Simulation summary

We ran r²SCAN+rVV10 on Tl₂AgI₃ in R3̄ and found that its high-frequency edge of the phonon DOS is 134 cm-1, its highest Γ-point LO phonon wavenumber is 134 cm-1, its ⟨ω_ph⟩ is 57 cm-1, its Debye characteristic temperature from the first moment of the phonon spectrum is 110 K, its width of the widest forbidden frequency range between phonon bands is 23 cm-1 and its energy of zero-point lattice vibrations is 10.6 meV/atom.
When Ni₂VGa in Fm3̄m is calculated with DFT-r2SCAN, the high-frequency edge of the phonon DOS is 273 cm-1, the ⟨ω_ph⟩ is 168 cm-1, the Debye characteristic temperature from the first moment of the phonon spectrum is 322 K, the width of the widest forbidden frequency range between phonon bands is 0 cm-1, the energy of zero-point lattice vibrations is 31.2 meV/atom and the specific heat at constant volume at 298 K is 0.394 kJ/(kg K).
We ran DFT-r2SCAN on YAuGe in P6₃mc (remark: may be too low, without LO-TO splitting) and found that its high-frequency edge of the phonon DOS is 221 cm-1.
We ran r²SCAN+rVV10 on CrV2S6 in P2/c (remark: may be too low, without LO-TO splitting) and found that its high-frequency edge of the phonon DOS is 450 cm-1.
We ran r²SCAN+U on La₃FeO₆ in Cmc2₁ and found that its high-frequency edge of the phonon DOS is 642 cm-1, its ⟨ω_ph⟩ is 285 cm-1, its Debye characteristic temperature from the first moment of the phonon spectrum is 548 K, its width of the widest forbidden frequency range between phonon bands is 28 cm-1, its energy of zero-point lattice vibrations is 53.1 meV/atom and its specific heat at constant volume at 298 K is 0.366 kJ/(kg K).
When BaY₂S₄ in Cmcm is calculated with r²SCAN+rVV10, the high-frequency edge of the phonon DOS is 365 cm-1, the highest Γ-point LO phonon wavenumber is 365 cm-1, the ⟨ω_ph⟩ is 181 cm-1, the Debye characteristic temperature from the first moment of the phonon spectrum is 348 K, the width of the widest forbidden frequency range between phonon bands is 0 cm-1 and the energy of zero-point lattice vibrations is 33.7 meV/atom.
We ran r²SCAN+rVV10 on BeGeSb2 in I-42d (remark: may be too low, without LO-TO splitting) and found that its high-frequency edge of the phonon DOS is 507 cm-1.
We ran r²SCAN+rVV10 on TeSe₂ in P3̄m1 (remark: has imaginary modes; may be too low, without LO-TO splitting) and found that its high-frequency edge of the phonon DOS is 228 cm-1.
We ran DFT-r2SCAN on Cs2SrPuO6 in Fm-3m and found that its high-frequency edge of the phonon DOS is 715 cm-1, its ⟨ω_ph⟩ is 243 cm-1, its Debye characteristic temperature from the first moment of the phonon spectrum is 467 K, its width of the widest forbidden frequency range between phonon bands is 66 cm-1, its energy of zero-point lattice vibrations is 45.3 meV/atom and its specific heat at constant volume at 298 K is 0.310 kJ/(kg K).
When C₂H₈Br₃CuNO in P1̄ is calculated with r²SCAN+rVV10, the high-frequency edge of the phonon DOS is 3533 cm-1, the highest Γ-point LO phonon wavenumber is 3533 cm-1, the ⟨ω_ph⟩ is 1066 cm-1, the Debye characteristic temperature from the first moment of the phonon spectrum is 2045 K, the width of the widest forbidden frequency range between phonon bands is 1332 cm-1 and the energy of zero-point lattice vibrations is 198.3 meV/atom.
When KBe₂(BO₃)F₂ (potassium beryllium fluoroborate) in R3̄c is calculated with DFT-r2SCAN, the high-frequency edge of the phonon DOS is 1422 cm-1, the highest Γ-point LO phonon wavenumber is 1412 cm-1, the ⟨ω_ph⟩ is 527 cm-1, the Debye characteristic temperature from the first moment of the phonon spectrum is 1011 K, the width of the widest forbidden frequency range between phonon bands is 245 cm-1 and the energy of zero-point lattice vibrations is 98.1 meV/atom.
When alpha-FeSO4 in Cmcm is calculated with r²SCAN+U, the high-frequency edge of the phonon DOS is 1237 cm-1, the highest Γ-point LO phonon wavenumber is 1236 cm-1, the ⟨ω_ph⟩ is 494 cm-1, the Debye characteristic temperature from the first moment of the phonon spectrum is 948 K, the width of the widest forbidden frequency range between phonon bands is 292 cm-1 and the energy of zero-point lattice vibrations is 91.9 meV/atom.